First-principles data

Compound & Case & Method & Remark & r(projectile–nearest atom) at t = 48.4 fs [Å] & r(projectile–nearest atom) at t = 56.6 fs [Å] & r(projectile–nearest atom) at t = 71.4 fs [Å] & r(projectile–nearest atom) at t = 146.4 fs [Å] & r(projectile–nearest atom) at t = 314.4 fs [Å] & r(projectile–nearest atom) at t = 434.4 fs [Å] \\
\hline
Si(100)-(2×1):Cl with one Cl per dimer Si atom & one impact of a neutral 15 eV Ar atom, incident along the normal, aimed at a point 0.1 Å from the middle of the widest gap between the top atoms, on a line that passes 1.90 Å from Si 1.2 Å below the top and 0.15 Å from Si 2.5 Å below the top, slab at 0 K, depths below the host's highest atom, negative above it & r2SCAN molecular dynamics & one trajectory, not a mean & 2.78 & 2.42 & 1.88 & 3.04 & 2.47 & 3.23 \\